formula, symmetry, system, functional, result
Nb2S, No. 129, +2% uniaxial strain along [110], r2SCAN+D3(BJ), mean lateral strain ε_lat -0.522 %
InAl3P2As2, No. 156, -, PBEsol, "softest optical mode frequency at q = 0 (negative if unstable) 48.84 cm-1; direction-averaged lattice contribution to the thermal conductivity at room temperature 27.72 W/(m K); phonon thermal conductivity κ_ph in the plane normal to c at room temperature 32.80 W/(m K); c-axis κ_lat at room temperature 17.58 W/(m K); isotopically pure lattice thermal conductivity κ_pure at room temperature, averaged over x, y and z 27.77 W/(m K)"